Computed values

formula, space group, system, theory, remark, calculated Eg [eV], measured
CoCuAl, I4mm, -1.2% uniaxial strain along [110], HISS, -, 0.00, -
In₂B₃As₄Sb, "Cm, no. 8", -, DFT-PBEsol, -, 0.00, -
Cd₄Hg₂S₃Se₃, "P3m1, no. 156", -, DFT-HSE06, -, 0.96, -
CrMo₂S₂Se₄, "P3m1, no. 156", -3% biaxial strain in the (0001) plane, DFT-HSE06, not the ground state; doubtful, 0.28, -
ZrTiNi2Ge4, P4mm, -, DFT (LDA), -, 0.00, -
HfZnCu₂S₂Te₂, "Fmm2, no. 42", at 4 GPa, DFT-HSE06, -, 1.24, -
PdSb₂, "Pnnm, no. 58", +2.4% uniaxial strain along [010], optB86b-vdW, -, 0.00, "unstrained PdSb2 (Pa-3): band gap 0 eV (a metal, no gap)"
AgBSnO₄, "I-4, no. 82", -, MS-PBEl, -, 0.81, -
MgCd₂S₃, "P6₃mc, no. 186", -, evGW0@r2SCAN, -, 3.02, -
ordered Cd₀.₅Zn₀.₅Sn₀.₅Ge₀.₅Se₂, "Pm, no. 6", -, GW (G0W0 from r2SCAN), "doubtful: differences from other cells or methods may come from unequal k-meshes, smearings or other settings", 1.13, -
Cu₃HfS₄, "I-42m, no. 121", on the lattice of TiCu3S4, DFT-HSE06, -, 0.00, -
Hf₂SrRa₂O₇, "I4/mmm, no. 139", -, rev-vdW-DF2, -, 3.70, -